* orthorhombic LiAg$_2$SI in Fmm2: HSE06 theoretical band gap 1.51 eV